| Compound | System | Method | Remark | E_surf [J/m^2] | observed |
|---|---|---|---|---|---|
| zinc-blende indium phosphide (1 1 0) surface | 8.3 Å film | DFT (PBE) | doubtful: it includes the strain energy of another functional's geometry | 0.58 | surface energy 0.86 J/m² (single crystal, (110) face, indentation bend fracture) |